Computed values

Q: What does r²SCAN give for an In atom (bonded to 5 O; 3.95 Å from the defect) at interstitial H (charge -1; as H on metal; nearest metals Ga at 1.6 Å, In at 2.2 Å, Zn at 3.5 Å, Zn at 3.8 Å and In at 4.0 Å) in amorphous InGaZnO4 with a low mass density of 4.75 g cm⁻³ (remark: not checked against measurements; a learned potential made the glass; usually not the lowest form at this charge; without the cell's charged background, about 0.2 eV higher per unit of positive charge; with the core hole its sign may differ)?
A: The initial-state contribution to the In 1s binding energy shift from the average over In atoms in the defect-free film is -0.01 eV and the ΔEB(In 1s, initial state) with respect to the same site in the defect-free cell is -0.03 eV.